* aluminum-doped 4H-SiC with a doping concentration of 10^18.9 cm⁻³, grown at 1800 °C, an anion share of 1 and a hydrogen pressure of 10^−1 bar: VASP (PBEsol) (remark: hydrogen from H2 or its compound with the anion, whichever gives it the lower chemical potential) log₁₀ of the valence-band hole concentration in cm⁻³ 18.16, log10(compensating charge concentration [cm^-3]) 13.77, log₁₀(solubility/cm⁻³) 20.32, supersaturation (μ − μ_sat) -1.02 eV
* WS2, doped with 10^18 cm⁻³ Nb, grown at 900 °C with anion share 0.95: our DFT code (r2SCAN) log₁₀ of the valence-band hole concentration in cm⁻³ 17.55, acceptor level E_A 0.110 eV, log₁₀(solubility/cm⁻³) 20.65, supersaturation (μ − μ_sat) -1.22 eV